Within r²SCAN, an O vacancy near the interface of SiO2 on 4H-SiC, polar (0001)/(000-1) faces (5.2 Å into the amorphous SiO2 from interface 1, the Si face, (0001), of 4H-SiC against SiO2, total charge +1, reaction: Si-H-Si → Si-Si + H on a nearby anion) (remark: one path at one site in one model; the products have a lower arrangement; only H's modes are counted; not checked against measurements) is found to have a zero-point correction to the forward barrier (with hydrogen) of -0.059 eV, a zero-point correction to the forward barrier (with deuterium) of -0.042 eV, a zero-point correction to the reverse barrier (with hydrogen) of -0.167 eV, a zero-point correction to the reverse barrier (with deuterium) of -0.118 eV, a zero-point correction to the reaction energy (with hydrogen) of 0.108 eV and a zero-point correction to the reaction energy (with deuterium) of 0.077 eV.
Within r2SCAN+rVV10, Cs adatom on a free-standing 1T-ZrS2 monolayer containing a single top-layer S vacancy (remark: this method missed its lab check; a site away from the opening is lower) is found to have a binding energy (at its deepest site, against the free atom, positive if bound) of 3.01 eV, an energy relative to bulk Cs (at its deepest site) of -2.23 eV and an energy relative to an adatom on the pristine sheet (at its deepest site) of 0.20 eV.
A Cl atom (in ClH2Si; bonded to Si; accepting an H bond from O) of the adsorbed product of the step O-H* + SiH2Cl2 → O-SiH2Cl* + HCl on Ge(100)-(2×1) with every dimer capped by one OH and one H, the OH groups aligned on one side of the row (coverage 0.78 per nm²) was studied in PBEsol ΔSCF on r2SCAN+rVV10 geometries (remark: not checked against measurements; the product may have lower forms), where its core-level Cl 2p3/2 binding-energy shift (relative to Cl bonded to Si in gaseous SiH2Cl2) equals -1.92 eV.
Within PBEsol on r2SCAN+rVV10 geometries, an IrAl(110)/Pca2_1-ZrO2(001)/IrAl(110) heterostructure under short-circuit boundary conditions (8 cation planes thick, CsCl-type IrAl strained to fit the film, abrupt single-domain model, polarization counted from cubic fluorite, polarized from bottom to top, with one O moved from the film's outermost layer into the electrode at the bottom interface, one per 80 Å², neutral cell) (remark: the same calculation in r2SCAN+rVV10 missed its lab check; an electrode reconstructed) is found to have an energy to move that O into the electrode of 2.29 eV.
interstitial B at the metastable form of the coincidence interface of RuAl(110) with O-terminated α-quartz SiO2(0001) (one solute atom per 1.26 nm², matched at 10:6 surface cells, rotated by 0°, SiO2 strained by 1.1% and -1%) was studied in r²SCAN (remark: not checked against measurements; an idealized interface, with no sites tried inside the SiO2; the partner has distorted; the clean interface may be only metastable; it's nearly two separate defects in one place; may depend strongly on the coverage; may not be fully relaxed; the host has moments that may be an artifact; the interface was relaxed in a higher electronic state; the conductor would break within itself first; the fracture surfaces are metastable; the bare oxygen-rich face may have a lower form), where its free-surface segregation energy from an interstitial site in bulk RuAl (negative if bound) (solute on the RuAl fracture surface) equals -2.15 eV.
one added water molecule (whole or as two hydroxyls) in amorphous Ga-Zn oxide (Ga:Zn = 1:2) (Fermi level at the conduction band minimum, against water vapour) was studied in HSE06 (remark: a learned potential made the glass; not checked against measurements, and a related check on crystals missed; without dispersion), where its standard deviation over sites beside voids of the formation energy (charge 0, as two hydroxyls) equals 0.36 eV and its standard deviation over sites beside voids of the formation energy (charge 0, as a whole molecule) equals 0.27 eV.
Within PBEsol, the band of the C-H stretch of CH2 bonded to two C (the lower in wavenumber of 2 such; one mode per cell) at the reacting site after the step Ru(chd)(CO)3 → Ru(chd)(CO)2* + CO (chd = 1,3-cyclohexadiene) on hydroxylated α-cristobalite SiO2(101) (single silanols, 4.9 OH/nm²) (1.6 nm² cell) (remark: such values missed their lab check in r2SCAN+rVV10; the product may have lower forms) is found to have a harmonic wavenumber of 2925 cm-1.
An O atom (neighbours Zn at 1.98 Å (which has 4 O), Zn at 2.03 Å (4 O), In at 2.10 Å (3 O), In at 2.17 Å (4 O); 2.88 Å from the defect) at an O vacancy holding one H (charge 0; as H on metal; the missing O was bonded to 2 In and 1 Zn; nearest metals Zn at 1.8 Å, In at 1.8 Å, In at 3.3 Å, Ga at 3.5 Å and In at 3.5 Å) in amorphous multicomponent oxide with In, Ga and Zn cations in a mole ratio of 4:2:3 was studied in r²SCAN (remark: not checked against measurements; a learned potential made the glass; it may ionize in a larger cell; this form is never the stable one in HSE06), where its isotropic ¹⁷O hyperfine coupling equals -72.0 MHz, its principal ¹⁷O hyperfine value (smallest in size) equals -60.0 MHz, its principal ¹⁷O hyperfine value (middle in size) equals -60.0 MHz and its principal ¹⁷O hyperfine value (largest in size) equals -97.0 MHz.
Within rev-vdW-DF2, an ordered monolayer of the silanetriol C12H28O3Si (O-H* + R-Si(OH)3 → O-Si(OH)2R* + H2O, R = dodecyl) on Si(111), with one OH on each top Si atom (3.91 molecules per nm², 2 per cell) (remark: this kind of calculation missed its lab check; such tilts were far too large; the silanes aren't cross-linked) is found to have a mean tilt of the tails from the surface normal of 47.5 degrees.
An ordered monolayer of the carboxylic acid C7H5F9O2 (R-COOH → RCOO* + ½ H2, R = 1H,1H,2H,2H-perfluorohexyl) on clean aluminum (111) surface (2.42 molecules per nm², 1 per cell) was studied in r2SCAN+rVV10 on rev-vdW-DF2 geometries (remark: this kind of calculation missed its lab check; such changes were mostly too negative; a thicker slab binds a little more weakly), where its change in work function on coating equals -0.87 eV.
polar orthorhombic (Pca21) ZrO2 with Zn on 3.12% of the cation sites and W on 3.12% of the cation sites (stress-free, one quasi-random Zr30ZnWO64 cell, uniform polarization reversal through the tetragonal structure) was studied in PBEsol (remark: the same calculation in r2SCAN+rVV10 missed its lab check; real films switch at far lower fields), where its intrinsic coercive field from the path's steepest slope (forward) equals 6.3 MV/cm and its intrinsic coercive field from the path's steepest slope (backward) equals 10.0 MV/cm.
Substitutional Mo on the Al sublattice at an anti-phase boundary on (110) in IrAl (Pm-3m) (with a shift of 1/2[1-11], after sliding sideways from the ideal structure) was studied in r²SCAN, where its Bader charge of Mo (on the site nearest the fault plane) equals 1.06 e, its distance from Mo to its nearest atom (on the site nearest the fault plane) equals 2.519 Å, its Bader charge of Mo (far from the fault) equals 0.92 e, its distance from Mo to its nearest atom (far from the fault) equals 2.642 Å and its relaxation volume (far from the fault) equals 6.1 Å³.
SiH3Cl* dissociation into SiH2Cl* and H* on the Si-terminated (112) surface of tetragonal WSi2 with 8.0 preadsorbed Cl atoms per nm² (1.24 nm² cell) was studied in RPBE//rev-vdW-DF2 (remark: the layer has a lower arrangement that the search missed; the surface itself rearranges; the layer rearranges into a higher form than its reference, and a lower one may exist; may include a further rebuilding of the surface), where its energy of the transition state relative to the gas-phase reactant equals 2.42 eV.
the clean (110) surface of GaAs following HBr adsorption to a coverage of 8.9 molecules/nm² (1.35 nm² cell) was studied in r2SCAN+rVV10 (remark: a rebuilt layer, which a real surface needn't reach; this method missed its lab check on level shifts), where its shift of the vacuum level from the unmodified surface (against the potential deep in the slab) equals 0.21 eV.
InAs (F-43m) with N replacing 1.56% of the As atoms (2.8×10²⁰ cm⁻³) (periodic array of neutral dopants, at the undoped r2SCAN+rVV10 lattice, no spin-orbit coupling) was studied in LAK on r2SCAN geometries (remark: not checked against measurements), where its number of free carriers per dopant in the host's bands equals 0.00.
Within ωB97M(2) with measured sublimation enthalpies, the reaction Cu(P(CH3)3)Cp(g) + 1/6 (CH3)3CNH2(g) → Cu(s) + CpH(g) + P(CH3)3(g) + 1/6 CH3CCH(g) + 1/6 HCN(g) (remark: the same calculation in ωB97M-V missed its lab check) is found to have a reaction enthalpy at 298 K of 1.07 eV.
Within r²SCAN, an O vacancy near the o-Hf0.5Zr0.5O2(100)/a-Al2O3 interface (5.9 Å into the orthorhombic Hf0.5Zr0.5O2 from interface 1, at a site bonded to 1 Hf + 2 Zr) (remark: one site in one model; the same calculation in HSE06 missed its lab check) is found to have a transition level above valence band of orthorhombic Hf0.5Zr0.5O2 (0/-2) of 4.22 eV.
Within r2SCAN+rVV10, 4L GaS (AbbA BccB CaaC BccB stacking) (sites lettered from the bottom, anions in capitals) (remark: not checked against measurements) is found to have a share of the conduction band minimum on layer 1 from the bottom of 16 %, a share of the conduction band minimum on layer 2 from the bottom of 39 %, a share of the conduction band minimum on layer 3 from the bottom of 40 % and a share of the conduction band minimum on layer 4 from the bottom of 5 %.
Within harmonic transition-state theory on r2SCAN+rVV10//rev-vdW-DF2, the reaction Ir(acac)3* → Ir(CH3C(O)CC(CH3)O)(acac)2* + H* on Ir(111) precovered with 3.7 CO per nm² (1.61 nm² cell, acac: acetylacetonate) (remark: the same calculation in rev-vdW-DF2 missed its lab check on clean surfaces' barriers; may be too fast, as any rise to the separated fragments isn't counted) is found to have a log10 of the forward rate constant in s⁻¹ (200 °C) of 8.4, a log10 of the forward rate constant in s⁻¹ (300 °C) of 9.3 and a log10 of the forward rate constant in s⁻¹ (400 °C) of 9.9.
Within r2SCAN+rVV10, an α-In2Se3-type monolayer of Al2SeTe2 (Se-Al-Te-Al-Te from the bottom) (relaxed from a polar start, fourfold metal below and sixfold above) (remark: not checked against measurements; another form is lower than the polar one) is found to have a Al-Se distance (Al with 4 neighbors) of 2.51 Å, a Al-Te distance (Al with 4 neighbors) of 2.53 Å, a shortest Al-Te distance (Al with 6 neighbors) of 2.68 Å and a longest Al-Te distance (Al with 6 neighbors) of 2.86 Å.
A defect pair of O on the N site and S on the N site in AlN (charge +1, spin 1/2, about C1 symmetry, nucleus: Al with 2 N at 1.86 to 1.87 Å, 1 O at 1.97 Å and 1 S at 2.28 Å, with the most spin) was studied in PBEsol on HSE06 geometries (remark: this charge is never the stable one; the sign means little, as η is near 1), where its quadrupole coupling eQVzz/h of ²⁷Al equals -9.07 MHz.
Within DD-r2SCAN, a vacancy of P in zinc-blende GaP (F-43m) (net spin 1 μB at charge +2 and 0 μB at charge +1) (remark: one charge is never the lowest (negative U)) is found to have a transition level above valence band (+2/+1) of 0.14 eV and a transition level below conduction band (+2/+1) of 2.21 eV.
interstitial oxygen near the interface of an Al2O3 layer on Ga-terminated GaAs(001) (6.2 Å into the amorphous Al2O3 from interface 1, the upper cation-terminated (001) face of GaAs against Al2O3, bonded to 1 Al + 1 O at charge 0, bonded to 3 Al at charge -2) was studied in r²SCAN (remark: one site in one model; one charge is only metastable; the defect moves or rebonds away from this site; not converged with the cell's size; its depth differs with its charge; the same calculation in HSE06 missed its lab check), where its transition level above valence band of GaAs (0/-2) equals -0.66 eV.
Within r²SCAN, the recoil ejection of Mo from the surface of initially bare Mo(110), then modified (added N: 1.2 per nm²) (kick along the outward normal to the Mo atom, which has 10 Mo-Mo and 1 Mo-N bonds to the surface and lies 1.10 Å below the highest atom, 0.84 nm² cell at 0 K) is found to have a mean length of its Mo-Mo bonds to the surface (before the kick) of 2.88 Å, a length of its Mo-N bond to the surface (before the kick) of 2.48 Å, a Bader charge of the kicked Mo (before the kick) of 0.14 e, a mean Bader charge of the Mo bonded to it (before the kick) of 0.06 e and a mean Bader charge of the N bonded to it (before the kick) of -1.14 e.
Sc on the Al site in α-Al2O3 (charge +1, spin 1/2, about C1 symmetry, nucleus: O with 4 Al at 1.89 to 2.07 Å, 2.39 Å from the atom with the most spin) was studied in HSE06, where its isotropic ¹⁷O hyperfine coupling a equals -32.9 MHz, its axial ¹⁷O hyperfine coupling b (A∥ = a + 2b) equals -44.9 MHz, its quadrupole coupling eQVzz/h of ¹⁷O equals -2.95 MHz, its field-gradient asymmetry η equals 0.44, its net spin on the atom (in its Voronoi cell) equals 0.266 electrons and its net s spin on the atom (in its PAW sphere) equals 0.006 electrons.
Within transition-state theory with Eckart tunneling on PW6B95-D3(BJ)//ωB97X-D3(BJ), the protonolysis reaction NbF4I(g) + HI(g) → NbF3I2(g) + HF(g) (remark: the same calculation in ωB97M-V missed its lab check on rates) is found to have a log10 of the rate constant in cm³ molecule⁻¹ s⁻¹ (100 °C, high-pressure limit) of -19.4, a log10 of the rate constant in cm³ molecule⁻¹ s⁻¹ (200 °C, high-pressure limit) of -18.2, a log10 of the rate constant in cm³ molecule⁻¹ s⁻¹ (300 °C, high-pressure limit) of -17.4 and a log10 of the rate constant in cm³ molecule⁻¹ s⁻¹ (400 °C, high-pressure limit) of -16.8.
Within r2SCAN+rVV10, an O vacancy with added 2 H near the interface of amorphous SiO2 on monolayer MoS2 (1.8 Å into the amorphous SiO2 from interface 1) (remark: one site in one model; one charge is only metastable; the passivant doesn't stay bonded at the defect; the same calculation in HSE06 missed its lab check) is found to have a transition level above valence band of monolayer MoS2 (+2/0) of -1.29 eV.
The step along [0001] on the (10-10) surface of Co (P63/mmc) (unreconstructed, terrace ending in a close pair of planes, one layer high, from the vicinal (6-1-50) surface with terraces 13.5 Å wide, second lowest-energy edge termination in PBEsol, whose least coordinated atom is Co with 5 neighbours) was studied in PBEsol (remark: such dipoles came out smaller than the few measured ones), where its step dipole moment per period (positive if it lowers the work function) equals 0.340 D.
layered hexagonal AlN with Si donors on 6.25% of the cation sublattice and compensating metal-site vacancies on 2.08% of it, flat layers imposed (clamped to the wurtzite phase's (0001) plane at -2% biaxial strain, one quasi-random Al44Si3N48 cell) was studied in r2SCAN+rVV10, where its effective coordination number of Al equals 3.3, its mean bond length of Al equals 1.778 Å, its effective coordination number of Si equals 3.5, its mean bond length of Si equals 1.685 Å, its effective coordination number of N equals 3.2 and its mean bond length of N equals 1.772 Å.
free-standing single layer of 1T-SnSe2 with one adsorbed nitrogen atom was studied in rev-vdW-DF2 (remark: depends on the cell's size; the same atoms are lower as another defect; such values missed their lab check), where its transition level above valence band (0/-1) equals 0.72 eV, its transition level below conduction band (0/-1) equals -0.01 eV and its transition level relative to the vacuum level (0/-1) equals -5.45 eV.
An O atom (bonded to 3 In and 1 Ga; 2.97 Å from the defect) at an O vacancy holding one H (charge -1; as H on metal; the missing O was bonded to 2 In and 2 Ga; nearest metals Ga at 1.8 Å, In at 2.3 Å, In at 2.6 Å, Ga at 3.4 Å and Ga at 3.5 Å) in amorphous oxide of In and Ga in the atomic ratio 3:1 was studied in r²SCAN (remark: not checked against measurements; a learned potential made the glass; the structure isn't a minimum in HSE06; it may ionize in a larger cell; metals trap two of the electrons, and in HSE06 such forms are almost never as stable as charge +1; includes a lasting rearrangement of the glass; without the cell's charged background, about 0.2 eV higher per unit of positive charge; with the core hole its sign may differ), where its initial-state O 1s binding-energy shift (relative to its element's mean in the defect-free film) equals 0.44 eV and its initial-state O 1s binding-energy shift (relative to the same atom without the defect) equals 0.08 eV.
Within harmonic transition-state theory on r2SCAN+rVV10//rev-vdW-DF2, the reaction Co(acac)3* → Co(CH3C(O)CHC(CH2)O)(acac)2* + H* on Co/Si-terminated CoSi(100) precovered with 1.3 acac per nm² (1.56 nm² cell, acac: acetylacetonate) (remark: the same calculation in rev-vdW-DF2 missed its lab check on clean surfaces' barriers; any barrier to entering the layer is left out; the slab's lower magnetic state isn't used; may be too fast, as any rise to the separated fragments isn't counted) is found to have a log10 of the reaction probability per collision from the gas (300 °C, if the layer doesn't block it) of -4.7.